Calculated properties

amorphous Hf59Ta31Sc10 oxide / r2SCAN meta-GGA (remark: a learned potential made the glass) / static relative permittivity 19.595
amorphous As29Ge10Se61 / a learned potential / density 4.114 g/cm^3 / number density n 32.111 atoms/nm³ / mean coordination number ⟨r⟩ 2.498
amorphous Sb38Se57S5 / r2SCAN+rVV10 (remark: a learned potential made the glass; this method failed its lab check; its conductivities tend to be low) / Allen-Feldman thermal conductivity at 100 K 0.162 W/m-K / Allen-Feldman thermal conductivity at 150 K 0.173 W/m-K / Allen-Feldman thermal conductivity at 200 K 0.177 W/m-K / Allen-Feldman thermal conductivity at 250 K 0.179 W/m-K / Allen-Feldman thermal conductivity at 400 K 0.182 W/m-K / Allen-Feldman thermal conductivity at 500 K 0.182 W/m-K
amorphous Fe72P12B11W5 / r2SCAN meta-GGA (remark: a learned potential made the glass) / phonon heat capacity C_v(100 K) in the harmonic approximation 0.216 kJ/(kg K) / phonon heat capacity C_v(150 K) in the harmonic approximation 0.302 kJ/(kg K) / phonon heat capacity C_v(200 K) in the harmonic approximation 0.352 kJ/(kg K) / phonon heat capacity C_v(250 K) in the harmonic approximation 0.382 kJ/(kg K) / phonon heat capacity C_v(300 K) in the harmonic approximation 0.402 kJ/(kg K) / phonon heat capacity C_v(400 K) in the harmonic approximation 0.424 kJ/(kg K)